{"compound": "Ta₄N₃", "space_group": "I4/mmm, No. 139", "system": "Nb interstitial (Nbᵢ), vacancy-ordered rock-salt structure", "method": "PBEsol on r2SCAN geometries", "remark": "not checked against measurements", "solution energy (against bulk Nb) [eV]": 8.76}
{"compound": "bare β-Si₃N₄ (0001) surface", "system": "surface Si atom (bonded to H and 3 N; 0.3 Å below the adsorbate-free surface's top heavy atom) beside intact adsorbed SiHMe3, coverage 0.67 per nm²", "method": "r2SCAN ΔSCF on r2SCAN+rVV10 geometries", "remark": "its lab check passed, but had no case like this; the surface is metastable, as it has a lower form; at best metastable, as a reacted form is lower", "core-level Si 2p3/2 binding energy (from the vacuum level of the adsorbate-free surface, calibrated to one measured line) [eV]": 106.88, "core-level Si 2p3/2 binding-energy shift (relative to the substrate's own line) [eV]": 0.07, "initial-state part of the Si 2p3/2 shift (relative to the substrate's own line) [eV]": 0.17, "final-state (screening) part of the Si 2p3/2 shift (relative to the substrate's own line) [eV]": -0.10}
{"compound": "freestanding rutile-type TiO₂ (P42/mnm) nanosheet with (101) faces and a thickness of 6 cation layers", "system": "2×1 cell, with 1 × (O replaced by 2 Cl) on each face per 50 Å² cell", "method": "r2SCAN+rVV10", "remark": "not checked against measurements", "spacing between cation layers 1 and 2 (counted from the surface, mean of both faces) [Å]": 2.456, "spacing between cation layers 2 and 3 (counted from the surface, mean of both faces) [Å]": 2.508, "spacing between cation layers 3 and 4 (counted from the surface, mean of both faces) [Å]": 2.475}
{"compound": "an extra Zr atom in hydrogenated amorphous silicon carbonitride (SiCN:H) with 39% H", "system": "charge 0, mean over cells", "method": "DD-PBE0 on r2SCAN geometries", "remark": "not checked against measurements; the glass is a bond-switching model; a lower path may be missing", "barrier to migrate 10 Å from its lowest site [eV]": 5.64}
{"compound": "surface step HCOOH* → HCO* + OH* on Rh (211) precovered by 1.7 (Cp) per nm²", "system": "1.78 nm² cell", "method": "rev-vdW-DF2", "remark": "this method missed its lab check on clean surfaces' barriers; the search may have missed a lower arrangement of the layer", "activation barrier from the adsorbed reactant [eV]": 0.63, "reverse activation barrier from the separately adsorbed products [eV]": 1.15}
{"compound": "the reaction CH3CCC* → CH2CCC* + H* on Co/Si-terminated CoSi2(110)", "method": "rev-vdW-DF2", "remark": "not checked against measurements", "reaction energy (each species adsorbed separately) [eV]": 0.34}
{"compound": "germanium", "space_group": "Fd3̄m, No. 227", "system": "Ag interstitial at the Lomer dislocation, Burgers vector 1/2⟨110⟩, line along ⟨110⟩, glide plane (001), core structure: 5/7 ring, one defect per 16.1 Å of line", "method": "DFT (r2SCAN)", "remark": "the crystal between the cell's cores is strongly sheared", "distance from Ag to its nearest atom (in the bulk, charge +1) [Å]": 2.60, "Löwdin charge of Ag (in the bulk, charge +1) [e]": 0.84}
{"compound": "the reaction Ni(iPr-dad)2* → Ni(iPr-dad)* + iPr-dad* on Ni/Si-terminated NiSi(111) precovered with 3.9 Cl per nm²", "system": "1.54 nm² cell, iPr-dad: 1,4-diisopropyl-1,4-diazabutadiene", "method": "rev-vdW-DF2", "remark": "this method missed its lab check on clean surfaces' barriers; includes a transfer of charge that depends on the cell, and is probably overstated; the search may have missed a lower arrangement of the layer", "activation barrier from the adsorbed reactant [eV]": 1.82}